First-principles data

Within r2SCAN, CrFrSe2 (space group R-3m, #166) is found to have a C33 of 92.98 GPa, a C44 of 27.20 GPa, a max. atomic spin moment ms of 3.181 μ_B, a νH of 0.241, a vL (polycrystal) of 3.587 km s⁻¹ and a speed of sound (shear waves, polycrystal) of 2.095 km s⁻¹.
AlMoNbC (space group P-3m1, #164) was studied in PBEsol, where its C33 equals 326.6 GPa, its C44 equals 152.9 GPa, its νH equals 0.238, its vL (polycrystal) equals 7.265 km s⁻¹, its speed of sound (shear waves, polycrystal) equals 4.262 km s⁻¹ and its Debye temperature derived from elastic moduli equals 588.5 K.
ZnCu2Sr2O2Se2 (space group I4/mmm, #139) was studied in PBEsol, where its C33 equals 98.50 GPa, its C44 equals 33.00 GPa, its νH equals 0.289, its vL (polycrystal) equals 4.660 km s⁻¹, its speed of sound (shear waves, polycrystal) equals 2.537 km s⁻¹ and its Debye temperature derived from elastic moduli equals 331.6 K.
Within PBEsol, VTlBa2O6 (space group R-3, #148) (keeping the Ba2TlNbO6 lattice) is found to have a C33 of 167.2 GPa, a C44 of 36.04 GPa, a νH of 0.348, a vL (polycrystal) of 4.452 km s⁻¹, a speed of sound (shear waves, polycrystal) of 2.150 km s⁻¹ and a Debye temperature derived from elastic moduli of 293.6 K.
Ta4HfW5 (space group P4/mmm) was studied in PBEsol, where its C33 equals 346.6 GPa, its C44 equals 70.67 GPa, its νH equals 0.363, its vL (polycrystal) equals 4.347 km s⁻¹, its speed of sound (shear waves, polycrystal) equals 2.014 km s⁻¹ and its Debye temperature derived from elastic moduli equals 263.9 K.
InB2NSb2 (space group P3m1, #156) (keeping the GaB2NSb2 lattice) was studied in r2SCAN, where its C33 equals 305.6 GPa, its C44 equals 45.41 GPa, its νH equals 0.298, its vL (polycrystal) equals 5.906 km s⁻¹, its speed of sound (shear waves, polycrystal) equals 3.167 km s⁻¹ and its Debye temperature derived from elastic moduli equals 415.9 K.
MgPd4Zn3 (space group P4/mmm) was studied in r2SCAN, where its C33 equals 175.1 GPa, its C44 equals 88.11 GPa, its νH equals 0.311, its vL (polycrystal) equals 4.916 km s⁻¹, its speed of sound (shear waves, polycrystal) equals 2.574 km s⁻¹ and its Debye temperature derived from elastic moduli equals 353.3 K.
Within PBEsol, Fe2MnScC (space group P4/mmm, #123) (remark: doubtful) is found to have a C33 of 362.8 GPa, a C44 of 77.17 GPa, a νH of 0.269, a vL (polycrystal) of 7.013 km s⁻¹, a speed of sound (shear waves, polycrystal) of 3.940 km s⁻¹ and a Debye temperature derived from elastic moduli of 587.7 K.